r²SCAN+rVV10 predicts that the etch step (*Si)(*SiH)2SiBr + H2O(g) → (*Si)(*SiH)SiBr(OH) + *SiH2 (H2O breaking the Si-Si chain bond) on slab of Si(110) whose top-layer atoms are each capped with one H (1.25 nm² slab model) has a Si-O distance at the transition state (a bond that the reaction forms) of 1.80 Å, a Si-H distance at the transition state (a bond that the reaction forms) of 1.67 Å, a scissile O–H bond length in the transition structure of 1.42 Å, a scissile Si–Si bond length in the transition-state geometry of 2.63 Å and a lower bound for the imaginary wavenumber at the transition state of 863 1/cm.